formula, symmetry, system, method, remark, tensile surface stress averaged over directions [N/m]
BaNb2O6, Pmma, "(010) surface, ending in half a plane of BaO2 over Nb2O4", r2SCAN, -, 1.5
ZnNbO₃F, C2/m, "(001)-oriented surface, top layer O, then O and ZnNbF", r2SCAN, -, 3.7
SrFe2P2, I4/mmm, "(001) surface, ending in half a plane of Sr over P", r2SCAN, -, 0.3
CuAl, Pmma, "(001)-oriented surface, top layer Al, then Cu", r2SCAN, -, 2.4
LaAu₂Si₂, I4/mmm, "(001)-oriented surface, top layer half a layer of La, then Si", r2SCAN, -, 0.2
Ba2Cu2FeF12, P-1, "(010) surface, ending in half a plane of F over half a plane of F, half a plane of Fe, half a plane of F, half a plane of F and F", r2SCAN, -, 0.5
Ca₃Ag₄Ge₄, Immm, "(100)-oriented surface, top layer Ca₃Ag₄Ge₄, then Ca₃Ag₄Ge₄", r2SCAN, -, 0.4
LaFe₂Si₂, I4/mmm, "(101)-oriented surface, top layer Si, then Fe", r2SCAN, -, 0.1
NpAsS, P2₁/m, "(001)-oriented surface, top layer S, then Np", r2SCAN, -, 2.4
Hf₃MoC₄, R-3m, "(01-12)-oriented surface, top layer half a layer of C, then half a layer of Hf, half a layer of C and HfMo", r2SCAN, -, 0.6
La₃Ni₄Ge₄, Immm, "(010)-oriented surface, top layer La₃Ni₄Ge₄, then La₃Ni₄Ge₄", r2SCAN, -, 1.3
RuSi, Immm, "(110) surface, ending in Si over 2 Ru", r2SCAN, -, 1.2
ErRhSn, P-62m, "(10-10)-oriented surface, top layer Er, then Rh", r2SCAN, -, 1.6
SrCo2GeN, Cmcm, "(001) surface, ending in half a plane of SrGe over Co", r2SCAN, -, 1.4
Sc₂Ni₃Si, P6₃/mmc, "(10-10)-oriented surface, top layer Sc₂Ni, then 2 Ni", r2SCAN, -, 2.7
Na₂Ir(OH)₆, P-1, "(010)-oriented surface, top layer H, then O", r2SCAN+rVV10, -, 0.2
K₄Ge(P₂S₆)₂, C2/c, "(110)-oriented surface, top layer S, then K and 2 S", r2SCAN+rVV10, -, 0.1
scheelite-type CaMoO₄, I4₁/a, "(101)-oriented surface, top layer CaO, then O", r2SCAN, -, -0.1
Pt₅SnP, P4/mmm, "(101)-oriented surface, top layer half a layer of Pt, then Pt and Pt", r2SCAN, -, 1.1
RuIr3O8, Immm, "(101) surface, ending in half a plane of Ru over O", r2SCAN, -, 0.0
La₃MgO, Pm-3m, "(111)-oriented surface, top layer half a layer of O, then La₃Mg", r2SCAN+rVV10, -, 0.0
BaPr₂NiO₅, Immm, "(010)-oriented surface, top layer 2 O, then BaPr₂NiO", r2SCAN+U, 4f levels left out, 1.2
Sc₃Se₄, Cmmm, "(110)-oriented surface, top layer half a layer of Sc, then 2 Se", r2SCAN, -, -0.6
BaHf₂F₁₁, Ibam, "(010)-oriented surface, top layer half a layer of BaF, then 2 F", r2SCAN, -, 0.1